* Sr3RuC4 in C2/m, (010) surface, 9.4 Å film: r²SCAN surface formation energy 1.21 J m-2
* (100) VZnGa$_2$ surface in I$\bar{4}$m2, no. 119, 9.1 Å film: DFT-LDA (remark: doubtful: it includes the strain energy of another functional's geometry) surface formation energy 2.28 J m-2
* (10$\bar{1}$0) Y$_2$Pt$_4$InGa surface in P$\bar{3}$m1, no. 164, 3.8 Å film: GGA-PBEsol surface formation energy 1.88 J m-2
* (110) CrGeO$_4$ surface in I4$_1$md, no. 109, 6.6 Å film: DFT-LDA (remark: doubtful: it includes the strain energy of another functional's geometry) surface formation energy 1.55 J m-2